According to r2SCAN meta-GGA, cubic CoFe intermetallic (Pm-3m, cubic) (under 6 GPa pressure) (remark: doubtful) has an avg. Fermi velocity vF of 5.899 10⁵ m/s.
At the GGA-PBEsol level, LiCo2Sn (Fm-3m) (on the lattice of LiPd2Sn) shows an avg. Fermi velocity vF of 2.286 10⁵ m/s and a maximum local spin moment of 0.000 Bohr magnetons.
According to GGA-PBEsol, cubic NiCu intermetallic (Pm-3m, cubic) has an avg. Fermi velocity vF of 2.166 10⁵ m/s, a maximum local spin moment of 0.197 Bohr magnetons and a ΔE (vs. P4/nmm phase) of 72.47 meV per atom.
At the WC level, L12 Cu3Pd (Pm-3m, cubic) (remark: doubtful) shows an avg. Fermi velocity vF of 6.911 10⁵ m/s.
At the LAK level, orthorhombic Ti2NTe (Pmm2, orthorhombic) (keeping the Hf2NTe lattice) (remark: doubtful) shows an avg. Fermi velocity vF of 2.685 10⁵ m/s.
According to GGA-PBEsol, B2 AlRh (Pm-3m) (on the lattice of MnRh) (remark: doubtful) has an avg. Fermi velocity vF of 5.031 10⁵ m/s.
At the AM05 level, L12 In3Sc (remark: doubtful) shows an avg. Fermi velocity vF of 5.918 10⁵ m/s.
At the GGA-PBEsol level, AgAuCuIn (P3m1) (remark: doubtful) shows an avg. Fermi velocity vF of 10.27 10⁵ m/s.